Simulation summary

Calculations on a surface Ge atom (bonded to 3 Ge, and to Si of the adsorbate; 0.4 Å below the adsorbate-free surface's top heavy atom) beside reacted SiH3Cl (split into SiH3 (on Ge) and Cl (on Ge)) on clean Ge(100)-p(2×2) with buckled dimers (surface coverage 0.78 nm⁻²) with r2SCAN+rVV10 (remark: other products may be lower) yield a Ge-Ge bond length (min) of 2.46 Å, a maximum Ge–Ge bond length of 2.51 Å and a Ge(surface)-Si(adsorbate) bond distance of 2.37 Å.